Simulation summary

YSc₂In₂N₅ (space group Imm2), ε_biax = +2% in the (001) plane, all other strains zero by DFT (r2SCAN) (remark: doubtful) -> direction-averaged hole mass mh (harmonic mean) 0.369 m_e